Computed values

Within DD-PBE0 on HSE06 geometries, a titanium–fluorine defect pair (Ti_{Hf}–F_{i}) in monoclinic HfO2 (P2_1/c) (charge -2, spin 1/2, about C1 symmetry, nucleus: Hf with 7 O at 2.04 to 2.25 Å, 3.47 Å from the atom with the most spin) is found to have a Voronoi spin population of the atom of 0.002 electrons.
A magnesium–magnesium defect pair (Mg_{Si}–Mg_{Si}) in 4H-SiC (P6_3mc) (4H polytype, charge -1, spin 3/2, on the hexagonal site of Si and the quasi-cubic site of Si, about C1 symmetry, nucleus: C with 3 Si at 1.85 to 1.86 Å and 1 Mg at 2.15 Å, 3.49 Å from the atom with the most spin) was studied in r2SCAN on HSE06 geometries, where its Voronoi spin population of the atom equals 0.442 electrons.
Rh on Zr's site in monoclinic ZrO2 (P21/c) (charge +2, spin 3/2, about C1 symmetry, nucleus: Rh with 6 O at 1.83 to 2.13 Å, part of the defect and with the most spin) was studied in PBEsol on HSE06 geometries (remark: a lower, rearranged state exists), where its Voronoi spin population of the atom equals 1.117 electrons.